Crystal; Symmetry; Functional; Result
V3B2O6; Pnnm; r2SCAN; computed band gap 1.97 eV
intermetallic TiFeCoSn; R-3m; r2SCAN; net magnetic moment 0.00 μB/atom
intermetallic PdAu2Ga6; P-3m1; r2SCAN; computed band gap 0.00 eV
enargite Cu3AsS4; -; HSEsol; net magnetic moment 0.00 μB/atom
thallium tin iridium sulfide TlSn2IrS6; R-3; r2SCAN+rVV10; volume 25.8 Å³/atom
GaCu2S2Br; I-4m2; r2SCAN+rVV10; "shear modulus 26 GPa; Young's modulus 70 GPa"
InSbS3; Pnma; rev-vdW-DF2; computed least direct gap 1.47 eV
beryllium manganese oxide Be2MnO3; Pbca; r2SCAN+U+rVV10; volume 8.7 Å³/atom